First-principles data

B4 Re2 Ti1 (space group Immm), face: (0 0 1), rich: B by DFT-r2SCAN → surface energy of the lowest termination of (001) at the B-rich limit 2.77 J/m², work function of the lowest termination of (001) at the B-rich limit 4.67 eV